| crystal | space group | system | theory | remark | result |
|---|---|---|---|---|---|
| NbRh<sub>3</sub> | P6<sub>3</sub>/mmc | - | RPBE + Boltzmann transport | the same calculation in r2SCAN missed its lab check | phonon-limited resistivity at 673 K (along a) 30.7 μΩ cm; phonon-limited resistivity at 673 K (along c) 27.9 μΩ cm; phonon-limited resistivity at 673 K (averaged over directions) 29.7 μΩ cm |
| the intrinsic stacking fault on (111) in a random zinc-blende Zn0.667Be0.333Se alloy | - | without segregation | r²SCAN | - | expansion normal to the fault 0.027 Å |
| adsorbate-free Ru(0001) surface | - | ordered monolayer of the carboxylic acid C12H24O3 (R-COOH → RCOO* + ½ H2, R = 11-hydroxyundecyl), 4.54 molecules per nm², 2 per cell | rev-vdW-DF2 | this kind of calculation missed its lab check | monolayer thickness (from the uncoated surface's top atom to the molecules', not counting H) 14.4 Å |
| beta-silicon nitride | - | K interstitial migration, path: the lowest for long-range travel along one line, charge +1 | HSE | not checked against measurements | lowest principal value of the saddle's elastic dipole less the ground state's orientation average (positive if it expands the crystal) -0.6 eV; middle principal value of the saddle's elastic dipole less the ground state's orientation average (positive if it expands the crystal) 0.6 eV; highest principal value of the saddle's elastic dipole less the ground state's orientation average (positive if it expands the crystal) 0.6 eV |
| splitting of a free CrBr<sub>3</sub> molecule into neutral CrBr<sub>2</sub> and Br fragments | - | - | ωB97M-V//ωB97X-D3(BJ) | not checked against measurements | bond dissociation energy at 0 K 2.06 eV |
| β-gallium oxide | - | substitutional Ca impurity at the Ga site (Ca<sub>Ga</sub>), octahedral Ga site, charge -1, no free-carrier scattering, 1e20 defects/cm³, averaged over directions | PBEsol (partly with r2SCAN force constants) + T-matrix and Boltzmann transport | the same calculation in r2SCAN missed its lab check on dopants that give free carriers; the defect's scattering is probably a little low | lattice thermal conductivity at 300 K (with only the defect's force-constant change) 14.8 W/(m K) |
| reaction Rh(cod)Cp(g) + 13 O2(g) → Rh(s) + 13 CO2(g) + 17/2 H2(g) | - | cod: 1,5-cyclooctadiene | RPBE//rev-vdW-DF2 | this method missed its lab check, putting depositions too far uphill | electronic reaction energy -50.97 eV; reaction free energy with each gas at 1 bar (200 °C) -56.36 eV; reaction free energy with each gas at 1 bar (300 °C) -57.23 eV; reaction free energy with each gas at 1 bar (400 °C) -58.14 eV |
| zinc-blende GeSi | - | vacancy-B pair (Vac<sub>Si</sub>–B<sub>Ge</sub>), an ordered alloy, charge -1, spin 1, about C3v symmetry, nucleus: Ge with 4 Si at 2.40 to 2.41 Å, 4.08 Å from the atom with the most spin, mean of 3 alike | HSE | the ground state is unsure; the isotropic part lacks core polarization | principal ⁷³Ge hyperfine value (smallest in size) -3.36 MHz; principal ⁷³Ge hyperfine value (middle in size) -3.48 MHz; principal ⁷³Ge hyperfine value (largest in size) -5.73 MHz |
| layer of CH<sub>3</sub>C adsorbed on the silicon-terminated (021) face of ZrSi<sub>2</sub> (indexed with c < a < b) | - | 0.92 nm² cell | r2SCAN+rVV10//rev-vdW-DF2 | not checked against measurements; the surface itself rearranges | mean formation energy per adsorbate (8.7 per nm², against CH4(g) and H2(g)) 2.48 eV; mean formation energy per adsorbate (9.8 per nm², against CH4(g) and H2(g)) 2.64 eV |
| amorphous Al2O3 between W(110) electrodes | - | Al atom (bonded to 3 O at 1.82 to 1.95 Å and 4 W at 2.71 to 3.21 Å; 2.2 Å into the amorphous Al2O3 from the electrode's outer plane) in a stack | r²SCAN | one small model of the interface; the stack has a lower, rebuilt form | Bader charge of Al (ground state) 2.01 e; gain of electrons on the atom with a core hole (in the bands within about 1 eV of the Fermi level) 0.12 |
| initially clean NiSi(010) (Pnma setting, b the shortest axis) after adsorption of 10.6 Br/nm² | - | reaction 1/2 Br2(g) → Br(surface), 1.13 nm² cell | RPBE//r2SCAN+rVV10 | not checked against measurements; a rebuilt layer, which a real surface needn't reach; the starting surface has a lower form | mean reaction energy (from zero up to this coverage) -1.07 eV; mean reaction energy (from 7.1 per nm² up to this coverage) -0.87 eV |
| Cd–I pair (neutral atoms, isolated) | - | lowest electronic state found, head-on collision, by centre-of-mass energy | scalar-relativistic MP2 | not checked against measurements | distance of closest approach (at 1 eV) 2.115 Å; distance of closest approach (at 3 eV) 1.991 Å; distance of closest approach (at 10 eV) 1.774 Å; distance of closest approach (at 30 eV) 1.525 Å; distance of closest approach (at 100 eV) 1.241 Å |